{"compound": "HfZrCN", "space_group": "R3m", "system": "neutral missing Zr atom, 28 atoms/cell", "method": "PW91", "near-Fermi-level density of states (DOS, window half-width ≈ 0.4 eV) [states/eV per atom]": 0.167}
{"compound": "HfSiTe", "space_group": "P4/nmm", "system": "Br substituting for Te, 1 in 8", "method": "PBE+D3(BJ)", "near-Fermi-level density of states (DOS, window half-width ≈ 0.4 eV) [states/eV per atom]": 0.232}